Computed values

* In6BAs7 (R3m): r²SCAN mass density 5.477 g/cm^3, average distance from each atom to its closest neighbor 2.524 angstrom, cell parameter a 4.212 angstrom, unit cell dimension c 72.47 angstrom, average distance from the In site to its 4 nearest neighbors 2.616 angstrom
* In3La3Se2S4 (No. 1): GGA-PBEsol E_form -1.4 eV atom⁻¹
* C2N4O4S3 (No. 15), -3% biaxial strain in the (001) plane, other dimensions held: rVV10 mh* (harmonic average over directions) 3.191 mₑ, E_strained − E_unstrained 3.627 meV/atom, average in-plane normal stress (+ tensile, − compressive) -1.480 GPa
* C6H14Fe2N4O4Se2 (P-1): mTASK computed energy gap 2.1 eV
* TaI3Br (No. 12): evGW0@r2SCAN computed energy gap 1.7 eV
* Sc2TeS (No. 160), +1% biaxial strain in the (10-10) plane: GGA-PBEsol volume per atom 21 Å3/atom
* Sn2Mg5SrO (No. 8): rMS-RPBEl DOS within ~0.2 eV of EF 0.304 states/eV per atom
* BiPdHf (No. 189): LDA DOS within ~0.2 eV of EF 0.748 states/eV per atom
* In2Ba3Se6 (No. 139): GGA-PBEsol volume per atom 31 Å3/atom
* MgCdHg2Se4 (P3m1), -3% biaxial strain in the (0001) plane: r²SCAN cell parameter a 4.202 angstrom, unit cell dimension c 28.96 angstrom, mass density 6.402 g/cm^3, average distance from each atom to its closest neighbor 2.617 angstrom, minimum first-shell distance around Mg 2.562 angstrom, distance from Mg to its farthest first-shell neighbor 2.571 angstrom
* HfAg2Rb2S4 (No. 21): r²SCAN electron effective mass m* 0.39 mₑ
* BiSbO4 (Cmc21): HSE06 computed Eg^dir 4.247 eV
* VZrMgSrO6 (No. 216): vdW-DF-C09 (remark: doubtful: it includes the strain energy of another functional's geometry) E_form -3.0 eV atom⁻¹
* 1T-SiTe2, +3% uniaxial strain along [11-20]: HISS computed energy gap 0.0 eV
* Hf3Ba4O10 (No. 139): MACE-MPA-0 (machine-learned potential) E_form -3.4 eV atom⁻¹
* As5P, sheet: WC (remark: doubtful: it includes the strain energy of another functional's geometry) E_form 0.1 eV atom⁻¹
* Ta (No. 225): r²SCAN (remark: doubtful: the cell is unstable against strain in DFT) stiffness matrix element C11 134.4 GPa, stiffness matrix element C12 232.3 GPa, stiffness matrix element C44 83.10 GPa
* BiIn4Te3 (No. 139): PET-MAD-S 1.6 (machine-learned potential) volume per atom 30 Å3/atom
* Cd4BeMgS6 (No. 8): HSE06 average distance from the Cd site to its 4 nearest neighbors 2.552 angstrom
* Zn4O3S (No. 121): HSE06 E_form -1.3 eV atom⁻¹
* Ti4TaHf3 (No. 123): MACE-MPA-0 (machine-learned potential) stiffness matrix element C11 94.98 GPa, stiffness matrix element C12 107.2 GPa, stiffness matrix element C13 87.77 GPa, stiffness matrix element C33 109.8 GPa, stiffness matrix element C44 49.43 GPa
* Zr8Ir5RhMn2 (Cm): r²SCAN (remark: doubtful) volume per atom 18 Å3/atom
* t-HfO2: GGA-PBEsol electron effective mass m* 0.84 mₑ
* Mo2W2SeTe7 (No. 156), +1% uniaxial strain along [1-100]: HSE06 computed energy gap 0.7 eV